Calculated properties

Task: estimate the r²SCAN result for the (101) surface plane of tetragonal CuBe2GaSe4 in I-42m.
Answer: surface energy γ 0.6 J m⁻²

Q: What does r²SCAN give for the (101) surface of TaMo7N12 in Cm?
A: The surface energy γ is 2.2 J m⁻².